First-principles data

crystal; space group; system; method; remark; result
CsInTe2; C2; -; DFT-PBEsol; doubtful; lattice constant a 13.75 Å
TiRhGa; P63/mmc; -; DFT-r2SCAN; -; "density of states within about 0.2 eV of the Fermi level 0.562 states/eV per atom; Drude plasma energy (mean over directions) 4.858 eV; Drude plasma energy (in the basal plane) 4.422 eV; Drude plasma energy (along c) 5.630 eV; resistivity times mean free path, ρλ (mean over directions) 10.63 10⁻¹⁶ Ω m²; resistivity times mean free path, ρλ (in the basal plane) 12.84 10⁻¹⁶ Ω m²"
La₂PtGe₃; #25; -; DFT-PBEsol; -; density of states within about 0.4 eV of the Fermi level 0.473 states/eV per atom
Ag2HgGeSe4; I-42m; -; DFT-PBEsol; -; theoretical band gap 0.00 eV
BaAg₂HfSe₃S; #1; -; DFT-PBEsol; -; mean distance from S to its 2 nearest neighbours 2.398 Å
ordered Cs₀.₂K₀.₄Rb₀.₄F; #12; -1% uniaxial deformation along [001]; PET-OMat-S (machine-learned potential); -; "energy relative to the unstrained cell 0.230 meV/atom; uniaxial stress, positive in tension -0.302 GPa"
Ca₂CuNiIn₄; #38; -; DFT-PBEsol; -; energy of formation -0.38 eV per atom
Pb₂CdI₆; #162; at 6 GPa; DFT (LDA); -; volume 31.1 Å³ per atom
CsKLiBi; #160; -; PET-OMat-S (machine-learned potential); -; volume 45.7 Å³ per atom
NbTaCr; #74; -; r2SCAN+rVV10; -; volume 16.2 Å³ per atom
Ti₃MoW₂Ge₂Si; #38; -; DFT-HSE06; -; volume 15.3 Å³ per atom
AsS₂; #12; same cell size and shape as SbS₂; r2SCAN+D3(BJ); -; "mean distance to the nearest neighbour 2.159 Å; mean distance from the As site to its 5 nearest neighbours 2.586 Å"